Calculated properties

FeB-type TiSi (space group Pnma), silver substituting for titanium (Ag_Ti), 1/16 substitution by HSE06 → electronic DOS in a window of about ±0.4 eV centered on the Fermi energy 0.311 states/eV per atom
Ti4GeSb7 (space group Pm), neutral Sb vacancy (site 3 of 7), 24-atom cell by MS-PBEl → electronic DOS in a window of about ±0.4 eV centered on the Fermi energy 0.536 states/eV per atom